Simulation summary

tetragonal Ba₂Zn₄SnSi₃ [P4mm] by r2SCAN meta-GGA → shear modulus G 40.8 GPa, Young's modulus 100 GPa, transverse contraction ratio 0.23, density 5.64 g cm⁻³, modulus of hydrostatic compression 60.8 GPa, universal elastic anisotropy index 0.10
orthorhombic Ba₂Eu₂ZnPtO₈ [Pnma] by r2SCAN shifted to the HSE06 gap → energy at which direct absorption first reaches 1 per micrometre 2.81 eV, calculated absorption onset relative to the band gap 0.02 eV, energy at which direct absorption first reaches 10 per micrometre 2.86 eV, absorption coefficient at 589 nm from direct transitions 0.00 per μm, maximum theoretical PV efficiency for a 0.5-micrometer-thick absorber (direct absorption only) 6.9 %
monoclinic C₁₀H₁₁BrClNO₃ [P2₁] by r2SCAN+rVV10 → heat of formation -0.3 eV atom⁻¹
Ba2PmMoO6 [C2/m] by r2SCAN+U → volume 16 Å3/atom